At the GGA-PBE level, LaSrO2I in Cmcm shows a ρ of 5.08 g/cm³ and an E_coh of 5.50 eV atom⁻¹.
At the r2SCAN+rVV10 level, CsRbCl2 in Pmma shows a ρ of 3.77 g/cm³, an energy relative to competing phases of 7 meV atom⁻¹ and an E_coh of 3.36 eV atom⁻¹.
According to r²SCAN, α-BiF3 has a ρ of 9.49 g/cm³, an energy relative to competing phases of 224 meV atom⁻¹ and an E_coh of 3.62 eV atom⁻¹. When it is measured, the density is 8.3 g/cm³ (cubic, 298 K). When BiF3 (phase not stated) is measured, the cohesive energy is 3.47 eV per atom (heats of formation).
At the GGA-PBE level, NiRhAs in P4/nmm shows a ρ of 9.75 g/cm³, an energy relative to competing phases of -39 meV atom⁻¹, an E_coh of 4.88 eV atom⁻¹ and a DOS at the Fermi level of 0.16 per eV per atom. As measured, it has a density of 10.19 g/cm³ (zaccariniite, Cu2Sb type, calculated from X-ray cell).
At the r²SCAN level, Pt3Yb2 in Cmce shows a ρ of 15.09 g/cm³, an energy relative to competing phases of 34 meV atom⁻¹, an E_coh of 5.34 eV atom⁻¹ and a DOS at the Fermi level of 1.79 per eV per atom.
According to r2SCAN+rVV10, PbOHCl in P6_3mc has a ρ of 5.85 g/cm³, an energy relative to competing phases of 48 meV atom⁻¹ and an E_coh of 3.68 eV atom⁻¹. Experimentally, PbOHCl (phase not stated) has a density of 6.05 g/cm³.
At the r²SCAN level, Si2O13S3 in P6_322 shows a ρ of 1.97 g/cm³ and an E_coh of 4.81 eV atom⁻¹.
At the r²SCAN level, SnZr2BaS6 in Pmc2_1 shows a ρ of 4.23 g/cm³, an energy relative to competing phases of 13 meV atom⁻¹ and an E_coh of 5.14 eV atom⁻¹.
At the r²SCAN level, ZnRbSb in P6_3/mmc shows a ρ of 4.48 g/cm³, an energy relative to competing phases of -112 meV atom⁻¹ and an E_coh of 2.09 eV atom⁻¹.
According to r2SCAN+rVV10, LaBiO2Te in I4mm has a ρ of 8.03 g/cm³, an energy relative to competing phases of 33 meV atom⁻¹ and an E_coh of 5.16 eV atom⁻¹.
At the r2SCAN+rVV10 level, CdCsAs in P-6m2 shows a ρ of 5.18 g/cm³, an energy relative to competing phases of 42 meV atom⁻¹ and an E_coh of 2.25 eV atom⁻¹.
According to r²SCAN, ZnLiCsSe2 in I-4m2 has a ρ of 4.64 g/cm³, an energy relative to competing phases of -40 meV atom⁻¹ and an E_coh of 3.04 eV atom⁻¹.
According to r²SCAN, Na4SiSe4 in I-42m has a ρ of 2.89 g/cm³ and an E_coh of 3.17 eV atom⁻¹.
According to r²SCAN, Ni2KAs2 in P-3m1 has a ρ of 5.03 g/cm³, an energy relative to competing phases of 75 meV atom⁻¹, an E_coh of 3.56 eV atom⁻¹ and a DOS at the Fermi level of 0.50 per eV per atom.
According to r²SCAN, Cr2P in P-62m has a ρ of 5.66 g/cm³, an energy relative to competing phases of -24 meV atom⁻¹, an E_coh of 3.86 eV atom⁻¹ and a DOS at the Fermi level of 0.59 per eV per atom.
At the r2SCAN+rVV10 level, K2CoO2 in I4/mmm shows a ρ of 2.89 g/cm³, an energy relative to competing phases of 49 meV atom⁻¹ and an E_coh of 3.86 eV atom⁻¹.